Calculated properties

single ruthenium adatom on W(110) whose surface layer is a quarter Bi | r2SCAN+rVV10 (remark: the adatom is metastable, as it's lower once it enters or rearranges the surface; probably depends on the cell's size; the added element's arrangement is assumed) | distance to the closest W atom at the energetically most favorable site: 2.43 Å | adsorption height at the most stable site, measured from the clean surface's topmost atom: 0.62 Å | q$_{Bader}$ at the most stable adsorption site: -0.68 e | size of the adatom's Hirshfeld spin moment at its lowest-energy binding site: 0.00 μ_B
a single Ru adatom on one layer of pseudomorphic W on Ta(110) | r2SCAN+rVV10 (remark: the added element's arrangement is assumed) | minimum adatom–W distance at the TS of the lowest-barrier hop: 2.34 Å | Δz from the clean surface's topmost atom, at the saddle point of the hop with the lowest activation energy: 1.78 Å | Bader charge at the saddle point of the lowest-barrier hop: -0.58 e | absolute value of the Hirshfeld-projected spin moment on the adatom, easiest-hop TS: 0.00 μ_B
Cu adatom on pseudomorphic 2 ML W/Mo(110) | r2SCAN+rVV10 (remark: the added element's arrangement is assumed) | minimum adatom–W distance at the TS of the lowest-barrier hop: 2.48 Å | Δz from the clean surface's topmost atom, at the saddle point of the hop with the lowest activation energy: 2.05 Å | Bader charge at the saddle point of the lowest-barrier hop: -0.17 e | absolute value of the Hirshfeld-projected spin moment on the adatom, easiest-hop TS: 0.00 μ_B
a single Ru adatom on Cu(111) with W in a quarter of its top layer | DFT (PBEsol) (remark: the adatom is metastable, as it's lower once it enters or rearranges the surface; the added element's arrangement is assumed) | distance to the closest W atom at the energetically most favorable site: 2.16 Å | adsorption height at the most stable site, measured from the clean surface's topmost atom: 1.75 Å | q$_{Bader}$ at the most stable adsorption site: -0.15 e | size of the adatom's Hirshfeld spin moment at its lowest-energy binding site: 0.00 μ_B
single Ir adatom at an A-type step on Ir(111) with W in every other edge site | r2SCAN+rVV10 (remark: the added element's arrangement is assumed) | d(W)_min at the bottom of the step: 2.51 Å | QTAIM charge at the foot of the step: -0.27 e | magnitude of the Hirshfeld-partitioned spin moment at the step foot: 0.00 μ_B
a single Ru adatom on bare tetragonal W2N(001), of the β-Mo2N type | rev-vdW-DF2 (remark: the surface is metastable, as it has a lower form) | minimum adatom–W distance at the TS of the lowest-barrier hop: 2.35 Å | Δz from the clean surface's topmost atom, at the saddle point of the hop with the lowest activation energy: 1.55 Å | Bader charge at the saddle point of the lowest-barrier hop: -0.32 e | absolute value of the Hirshfeld-projected spin moment on the adatom, easiest-hop TS: 0.00 μ_B
a single Mo adatom on one layer of pseudomorphic W on Ru(0001) | r2SCAN+rVV10 (remark: the added element's arrangement is assumed) | minimum adatom–W distance at the TS of the lowest-barrier hop: 2.44 Å | Δz from the clean surface's topmost atom, at the saddle point of the hop with the lowest activation energy: 1.85 Å | Bader charge at the saddle point of the lowest-barrier hop: 0.01 e | absolute value of the Hirshfeld-projected spin moment on the adatom, easiest-hop TS: 0.00 μ_B